| Formula | Case | Theory | Remark | Result |
|---|---|---|---|---|
| slab model of the monoclinic HfO2 (111) surface (P21/c, free-standing, 5 cation layers) | with 2 × (O replaced by NH) on each face per 49 Å² cell | r2SCAN+rVV10 | not checked against measurements | ⟨d_M–O⟩ for surface μ_3-O 2.15 Å; Bader partial charge averaged over surface oxygen atoms bridging 3 cations -1.34 e; ⟨d_M–O⟩ for surface μ_4-O 2.20 Å; Bader partial charge averaged over surface oxygen atoms bridging 4 cations -1.33 e |
| a free-standing (011) film of 12 cation layers cut from polar orthorhombic (Pca21) ZrO2 | polar axis c, with 3 H2O taken up on each face and 1 × (H⁺ taken off on the positive face and H⁺ added on the negative face) per 38 Å² cell | r2SCAN+rVV10 | not checked against measurements | average M–O_3c bond length on the negative polar face 2.11 Å; Bader charge averaged over O atoms bound to 3 cations on the face with negative polarization charge -1.31 e; mean metal–OH distance for OH bonded to 1 metal atom at the negative polar face 2.13 Å; ⟨q_Bader⟩ for OH coordinated by 1 cation on the negative polar face -0.68 e; avg. OH–cation bond length (CN 2, negative polar face) 2.24 Å; average Bader charge of OH coordinated to 2 cations on the negatively polarized surface -0.72 e |